Simulation summary

Crystal  Space group  Method  Formation energy per atom [eV per atom]
CeNiIr₄ intermetallic  R3m, No. 160  r2SCAN  -0.17